{"compound": "As5P", "system": "freestanding sheet, biaxially strained in plane by +0.75%", "method": "DFT-PBEsol", "remark": "doubtful", "EA [eV]": 3.83}
{"compound": "S2Se2SnZr", "system": "freestanding sheet, biaxially strained in plane by +1%", "method": "DFT-r2SCAN", "remark": "doubtful", "EA [eV]": 6.27}
{"compound": "Pt3S2Se2Te2", "system": "freestanding sheet, biaxially strained in plane by +2%", "method": "PBE0@PBE", "EA [eV]": 3.94}
{"compound": "InSbSiTe4", "system": "freestanding sheet, with the lattice vectors of InSbGeTe4", "method": "HSE06@PBE", "remark": "doubtful", "EA [eV]": 4.21}